Calculated properties

With PBE0, we obtain for ordered Ba1.5Sr0.5SnO4 (No. 8) (remark: doubtful: it includes the strain energy of another functional's geometry) a mixing energy relative to Sr2SnO4 and Ba2SnO4 in the Cmce structure of 9.480 meV per atom.